## Li4NiTaO6 [C2]
HSE06 results
calculated energy gap: 2.19 eV

## trigonal MgAu6Zn2 [P-3m1, no. 164]
r2SCAN results
absorptive part of the interband relative permittivity at 3 eV: 6.2
absorptive part of the interband relative permittivity at 5 eV: 4.5

## Rb2LaSmO4 [P2/m]
r2SCAN results
remark: 4f levels left out
energy above the convex hull: 5 meV/atom
mass per unit volume: 5.74 g cm⁻³

## monoclinic MnGaIrO6 [C2/c, no. 15]
r2SCAN+U results
TN: 240 K
mean-field critical temperature: 483 K
asymptotic Curie temperature: -369 K